Computed values

Crystal & Symmetry & Case & Theory & Remark & Result \\
\hline
PbZn$_{2}$SnS$_{4}$ & Pmmm, No. 47 & - & r²SCAN & - & V/N 21 Å^3/atom \\
Ru7Ni3 & C2/m & - & SevenNet-l3i5 (machine-learned potential) & - & lowest zone-centre optic mode frequency (negative when imaginary) 63.12 cm-1 \\
Mo$_{2}$Cr$_{2}$C$_{3}$ & C2/m, No. 12 & uniaxial [010] strain of -0.75% & r²SCAN & - & density of states N(E) averaged over approximately E$_{F}$ ± 0.2 eV 0.641 states/eV per atom; E$_{strain}$ 0.615 meV per atom; longitudinal stress in uniaxial tension (+) or compression (−) -2.666 GPa \\
AlPd$_{6}$Te & P4/mmm, No. 123 & - & r²SCAN-L & - & V/N 16 Å^3/atom \\
Mg$_{2}$ZnHgSe$_{4}$ & Cm, No. 8 & uniaxial [100] strain of +2% & r²SCAN & - & calculated band-gap energy 1.4 eV \\
Sb$_{2}$STe$_{2}$ & Cm, No. 8 & - & r²SCAN+D3(BJ) & - & calculated minimum direct band gap 0.685 eV \\
Ag$_{3}$Al$_{5}$ & Cm, No. 8 & ε$_{biax}$ = +1% in the (001) plane & PBEsol & - & V/N 16 Å^3/atom \\
CdBH5 & C2/c & -1.5% biaxial strain in the (001) plane, other dimensions held & r²SCAN & - & calculated band-gap energy 2.7 eV \\
SbO2IF8 & P21/c & at 4 GPa & PBEsol+D3(BJ) & - & calculated minimum direct band gap 2.578 eV \\
Ag$_{3}$ClI$_{2}$ & Imm2, No. 44 & - & PET-MAD-S 1.6 (machine-learned potential) & - & ΔE$_{f}$ -0.5 eV per atom \\
TiMoReTe$_{6}$ & P3m1, No. 156 & - & PBEsol+SOC & doubtful & density of states N(E) averaged over approximately E$_{F}$ ± 0.2 eV 0.456 states/eV per atom \\
Bi$_{2}$Ge$_{3}$O$_{9}$ & P6$_{3}$/m, No. 176 & ε$_{biax}$ = +1.5% in the (0001) plane & HSE06 & - & calculated band-gap energy 4.5 eV \\
VAg$_{8}$ & I4/mmm, No. 139 & antiferromagnetic order between adjacent (001) planes & r²SCAN & - & density of states N(E) averaged over approximately E$_{F}$ ± 0.4 eV 0.468 states/eV per atom; maximum atom-resolved spin moment 2.709 μ_B \\
Pt7Ni & Fm-3m & -3% uniaxial strain along [111], other dimensions held & r²SCAN & doubtful & E$_{strain}$ 17.91 meV per atom; longitudinal stress in uniaxial tension (+) or compression (−) -13.16 GPa \\
Zr2PtNiSi4 & Cmc21 & Cmc21 order with 100% unlike pairs & PBEsol & - & density of states N(E) averaged over approximately E$_{F}$ ± 0.4 eV 0.501 states/eV per atom; configurational energy (Pm ordering taken as zero) -7.424 meV per atom \\
hexagonal ZrO & - & ε$_{biax}$ = +1% in the (0001) plane & r²SCAN & - & density of states N(E) averaged over approximately E$_{F}$ ± 0.2 eV 0.038 states/eV per atom; E$_{strain}$ 2.859 meV per atom; mean in-plane stress (negative in compression) 3.673 GPa \\